Calculated properties

## ordered Hf0.5Zr0.5O2 [Pc, no. 7], Rh_Hf, polar orthorhombic phase, Hf and Zr in alternate (001) planes, charge +1, spin 1, about C1 symmetry, nucleus: O with 1 Rh at 2.04 Å, 2 Zr at 2.14 to 2.27 Å and 1 Hf at 2.40 Å, 2.04 Å from the atom with the most spin
r²SCAN on HSE06 geometries results
quadrupole coupling eQVzz/h of ¹⁷O: -4.91 MHz
net spin on the atom (in its Voronoi cell): 0.081 electrons